Simulation summary

- Sr2TaP2 in Ibam, no spin: r2SCAN D_calc 5.35 g cm⁻³, atomization energy per atom 4.58 eV/atom, total DOS at the Fermi energy 0.616 per eV per atom
- Mn7O8(PO4) in I4_1/acd, No. 142: r2SCAN+U V/N 11 Å3/atom
- Rh5BeAl4 (1 0 5) surface in P4/mmm, No. 123: r2SCAN E_surf 2.2 J/m²
- V2RuAg in P4/nmm, No. 129: r2SCAN V/N 15 Å3/atom
- Sr2CrTiO6 in Cmmm, No. 65: r2SCAN+U net spin moment 0.0 μB/atom
- CuO2 in Pa-3: r2SCAN+U (remark: the magnetic order is undecided) net spin moment 0.0 μB/atom
- FeReF7 in P-1: r2SCAN+U+rVV10 formation energy from the elements -2.4 eV/atom
- PtWSe3 in P2_1/c, No. 14: r2SCAN+rVV10 formation energy from the elements -0.4 eV/atom